Computed values

Formula; Space group; Case; Method; Result
chromium disilicide; Fm-3m, cubic; -; HSE06; net magnetization 1.09 μ_B/atom
Nb3W; P4/mmm, tetragonal; lattice parameters set to WMo3 values; PET-OMat-S (machine-learned potential); "G_Hill 48.56 GPa; E_Hill 138.5 GPa; c11 374.0 GPa; c12 301.9 GPa; c13 261.1 GPa; c33 413.6 GPa"
YGa3O6; R3; -; HSE06@PBE; calculated E_g 4.22 eV
AlLa2O6Sc; P4/mmm, tetragonal; -; LDA; calculated E_g 2.82 eV